orthorhombic Co₂Mo (space group #63) was studied in WC (remark: doubtful: it includes the strain energy of another functional's geometry), where its E_f equals 0.00 eV/atom.
monoclinic HfS₂SnTe₂ (space group #10) was studied in PET-OMat-S (machine-learned potential) (remark: doubtful: it includes the strain energy of another functional's geometry), where its E_f equals -0.63 eV/atom.
Within DFT-PBEsol, hexagonal Bi₂GaTi₃Zr₃ (space group #189) is found to have an E_f of -0.47 eV/atom.
Within hybrid DFT (HSE06), monoclinic Au₄Ba₂BiCa₂Sb₃ (space group #8) (remark: doubtful: it includes the strain energy of another functional's geometry) is found to have an E_f of -0.93 eV/atom.
Within MACE-MPA-0+D3(BJ) (machine-learned potential), trigonal LaO₆PtSb (space group #149) is found to have an E_f of -1.99 eV/atom.
Within N12, orthorhombic MgTe₃Zn₂ (space group #36) (remark: doubtful: it includes the strain energy of another functional's geometry) is found to have an E_f of -0.47 eV/atom.
Within r²SCAN-L, hexagonal AuCu₅ (space group #189) (remark: doubtful: it includes the strain energy of another functional's geometry) is found to have an E_f of 0.01 eV/atom.
tetragonal AgAu₁₀Sb₂Zn (space group #139) was studied in DFT (r2SCAN), where its E_f equals 0.01 eV/atom.
An atomically thin sheet of rhombohedral As₂CaGe₂ (space group #166) (layer number N = 1) was studied in MS-PBEl (remark: doubtful: it includes the strain energy of another functional's geometry), where its E_f equals -0.34 eV/atom.
orthorhombic AuCa₂Ga (space group #38) was studied in PBEsol+D3 (remark: doubtful: it includes the strain energy of another functional's geometry), where its E_f equals -0.61 eV/atom.
CaGeO3 wollastonite (space group P-1) was studied in r²SCAN+rVV10 (remark: doubtful: it includes the strain energy of another functional's geometry), where its E_f equals -2.57 eV/atom. In the lab, CaGeO3 (P-1) shows a formation enthalpy of -1285.3 kJ/mol (triclinic, 298 K).
CrB-type BV (space group #63) was studied in SCAN+rVV10 (remark: doubtful: it includes the strain energy of another functional's geometry), where its E_f equals -0.89 eV/atom. Experimentally, BV (Cmcm) has a formation enthalpy of -138.49 kJ/mol, or -0.71768 eV/atom (298 K).
Within hybrid DFT (HSE06), SrTeO4 (space group P2/c) is found to have an E_f of -1.74 eV/atom.
Within DFT-PBEsol, Zr5TaRu8Al2 (space group P2/m) is found to have an E_f of -0.66 eV/atom.
An atomically thin sheet of monoclinic Ga₂InSe₂Te (space group #8) (layer number N = 1) was studied in r²SCAN+D3(BJ), where its E_f equals -0.51 eV/atom.
Within DFT (LDA), Ge3SSeTe (space group Cm) (remark: doubtful: it includes the strain energy of another functional's geometry) is found to have an E_f of -0.19 eV/atom.
Within rMS-RPBEl, orthorhombic As₃Sc₅Se₃ (space group #25) is found to have an E_f of -1.14 eV/atom.
Within BEEF-vdW, orthorhombic Ga₂In₂IrSr (space group #51) (remark: doubtful: it includes the strain energy of another functional's geometry) is found to have an E_f of -0.42 eV/atom.
Within rev-vdW-DF2, orthorhombic As₃Pd₂Sr₃ (space group #63) (remark: doubtful: it includes the strain energy of another functional's geometry) is found to have an E_f of -0.99 eV/atom.
tetragonal BaGeNi (space group #129) was studied in DFT (LDA) (remark: doubtful: it includes the strain energy of another functional's geometry), where its E_f equals -0.46 eV/atom.
Within DFT-PBEsol, tetragonal InTeZr (space group #139) is found to have an E_f of -0.63 eV/atom.
LaV6Sn6 (space group P6/mmm) was studied in DFT (r2SCAN), where its E_f equals -0.22 eV/atom.
trigonal Br₆GeSbTl (space group #149) was studied in PET-OMat-S (machine-learned potential), where its E_f equals -0.82 eV/atom.
Within optB86b-vdW, an atomically thin sheet of monoclinic Mo₄ReS₈Se₂ (space group #8) (layer number N = 1) (remark: doubtful: it includes the strain energy of another functional's geometry) is found to have an E_f of -0.78 eV/atom.
orthorhombic FeRu₂Sc₃Si₃ (space group #38) was studied in DFT (r2SCAN), where its E_f equals -0.82 eV/atom.
orthorhombic Ba₃Ga₂Pd₂ (space group #71) was studied in DFT (r2SCAN), where its E_f equals -0.57 eV/atom.
Within DFT (LDA), tetragonal ordered In₀.₈Al₀.₂P (space group #119) is found to have an E_f of -0.28 eV/atom.
Within PET-OMat-S (machine-learned potential), rhombohedral AlAs₃Ga₄Sb₂ (space group #160) is found to have an E_f of -0.23 eV/atom.
rhombohedral BaCa₂Mg₉ (space group #166) was studied in DFT (LDA) (remark: doubtful: it includes the strain energy of another functional's geometry), where its E_f equals -0.11 eV/atom.
orthorhombic AsCuLi₂ (space group #63) was studied in PET-MAD-S 1.6 (machine-learned potential), where its E_f equals -0.57 eV/atom.
tetragonal Bi₂Pd₄Sr (space group #140) was studied in DFT (LDA) (remark: doubtful: it includes the strain energy of another functional's geometry), where its E_f equals -0.48 eV/atom.
Within PET-OMAD-S (machine-learned potential), HfPdSi (space group Pnma) is found to have an E_f of -1.02 eV/atom.